| crystal | method | remark | Eb (neutral pair from neutral constituents, isolated defects minus complex) [eV] |
|---|---|---|---|
| Ru substituting for W adjacent to V_S in free-standing monolayer 2H-WS₂ | r2SCAN+rVV10 | not checked against measurements | 1.67 |